First-principles data

## MoP in P-6m2, freestanding 3.98 nm thick membrane with (0001) surface orientation, made, conduction along [1-100] at 300 K, 25 layers of atoms, each face ending in molybdenum
PBEsol + non-self-consistent spin-orbit coupling on rescaled r²SCAN geometries results
remark: not checked against measurements
Sharvin conductance per unit width: 30.8 G₀/nm
area-normalized ballistic conductance: 0.604 ×10¹⁵ S/m²
ballistic conductance per unit area relative to bulk: 0.975
electrical conductivity normalized to the bulk value for the same constant relaxation time: 0.729